Task: estimate the r²SCAN on r²SCAN+rVV10 geometries result for substitutionally doped 2H-MoSe2 (P63/mmc, V on Mo, site fraction 12.5%, N_V = 2.0×10²¹ cm⁻³) (bulk layered crystal, periodic array of neutral dopants, at the undoped r2SCAN+rVV10 lattice, no spin-orbit coupling) (remark: the same calculation in HSE06 missed its lab check).
Answer: computed hole-induced band gap change in the pristine host (jellium model, equal carrier density) 0.016 eV

Q: What does DFT (r2SCAN) give for heavily boron-doped silicon (Fd-3m, 3.12% of sites substituted, 1.5×10²¹ cm⁻³) (periodic array of neutral dopants, at the undoped r2SCAN lattice, no spin-orbit coupling) (remark: the same calculation in HSE06 missed its lab check)?
A: The computed hole-induced band gap change in the pristine host (jellium model, equal carrier density) is 0.032 eV, the optical effective mass m*_opt of the dopant-free host with as many holes and a uniform neutralizing background is 0.396 m_0 and the unscreened plasma energy of the undoped host at the same hole concentration with a jellium background is 2.32 eV.

Q: What does DFT (r2SCAN) give for As-doped Si3Ge (P-4m2, 2.08% of Si sites substituted, 7.5×10²⁰ cm⁻³) (ordered alloy, periodic array of neutral dopants, site beside 2 Si and 2 Ge, at the undoped r2SCAN lattice, site symmetry mm2, no spin-orbit coupling) (remark: the same calculation in HSE06 missed its lab check; another form is close in energy, and other methods may prefer it)?
A: The computed band-gap change ΔEg for jellium electron doping of the pure host to the same carrier concentration is -0.001 eV.

Q: What does LAK on r²SCAN geometries give for In-doped Si3Ge (P-4m2, 6.25% of Ge sites substituted, 7.5×10²⁰ cm⁻³) (ordered alloy, periodic array of neutral dopants, at the undoped r2SCAN lattice, no spin-orbit coupling) (remark: the same calculation in HSE06 missed its lab check)?
A: The computed hole-induced band gap change in the pristine host (jellium model, equal carrier density) is 0.015 eV, the optical effective mass m*_opt of the dopant-free host with as many holes and a uniform neutralizing background is 0.360 m_0 and the unscreened plasma energy of the undoped host at the same hole concentration with a jellium background is 1.70 eV.

Task: estimate the TASK on r²SCAN geometries result for SiGe (F-43m) with P on 3.12% of the Ge sites (7.3×10²⁰ cm⁻³) (ordered alloy, periodic array of neutral dopants, at the undoped r2SCAN lattice, no spin-orbit coupling) (remark: the same calculation in HSE06 missed its lab check).
Answer: computed band-gap change ΔEg for jellium electron doping of the pure host to the same carrier concentration -0.025 eV, m*_opt (undoped host + jellium, same electron concentration) 0.352 m_0 and bare plasma frequency ωp of the dopant-free host with equally many electrons in jellium 1.69 eV

Q: What does TASK on r²SCAN geometries give for Tl-substituted SiGe (F-43m, 3.12% Tl occupancy on the Si site, 7.3×10²⁰ cm⁻³) (ordered alloy, neutral dopants in a periodic supercell, undoped r2SCAN lattice parameters, without SOC) (remark: the same calculation in HSE06 missed its lab check)?
A: The computed hole-induced band gap change in the pristine host (jellium model, equal carrier density) is 0.018 eV, the optical effective mass m*_opt of the dopant-free host with as many holes and a uniform neutralizing background is 0.294 m_0 and the unscreened plasma energy of the undoped host at the same hole concentration with a jellium background is 1.85 eV.

Q: What does DFT (r2SCAN) give for GaN (space group P63mc) with 2.08% S occupancy of the N sites (9.2×10²⁰ S atoms per cm³) (periodic array of neutral dopants, at the undoped r2SCAN lattice, no spin-orbit coupling) (remark: the same calculation in HSE06 missed its lab check)?
A: The computed band-gap change ΔEg for jellium electron doping of the pure host to the same carrier concentration is -0.017 eV, the absorption-edge blueshift for the pristine host with as many added electrons and a uniform compensating background is 1.316 eV, the m*_opt (undoped host + jellium, same electron concentration) is 0.419 m_0 and the bare plasma frequency ωp of the dopant-free host with equally many electrons in jellium is 1.73 eV.

Task: estimate the TASK on r²SCAN geometries result for Nb-doped InGaZnO4 (R3m, 6.25% of Ga sites, 7.7×10²⁰ cm⁻³) (crystal with Ga and Zn in separate layers, periodic array of neutral dopants, at the undoped r2SCAN lattice, site symmetry m, no spin-orbit coupling) (remark: the same calculation in HSE06 missed its lab check; another form is close in energy, and other methods may prefer it).
Answer: computed band-gap change ΔEg for jellium electron doping of the pure host to the same carrier concentration -0.023 eV, absorption-edge blueshift for the pristine host with as many added electrons and a uniform compensating background 0.906 eV, m*_opt (undoped host + jellium, same electron concentration) 0.399 m_0 and bare plasma frequency ωp of the dopant-free host with equally many electrons in jellium 1.63 eV